DFT results

## CrB-type YGe (Cmcm)
DFT (LDA) results
density of states N(E) averaged over approximately EF ± 0.2 eV: 0.491 states/eV per atom
mean magnitude of the group velocity on the Fermi surface: 4.622 10⁵ m/s